According to WC, the (110) surface of tetragonal intermetallic MgScHfFe [P4mm, No. 99] (t_film = 4.3 Å) has a work function of 3.2 eV.
At the rev-vdW-DF2 level, Ni5AlSeS [Cmcm] shows a formation energy of -0.5 eV per atom.